Computed values

Task: estimate the r²SCAN with half a core hole result for an O atom (neighbours Ga at 1.79 Å (which has 4 O), Ga at 1.79 Å (4 O); 2.98 Å from the defect) at an O vacancy (charge +2; the missing O was bonded to 2 In and 2 Zn; nearest metals Zn at 2.3 Å, Zn at 3.1 Å, In at 3.1 Å and In at 3.2 Å) in low-density amorphous structure of InGaZnO4 at 5.24 grams per cubic centimetre (remark: such values missed their lab check; a learned potential made the glass).
Answer: O K-edge XANES onset shift (same atom, with defect minus without) -0.90 eV and O K-edge NEXAFS centroid shift referenced to the same atom without the defect -0.57 eV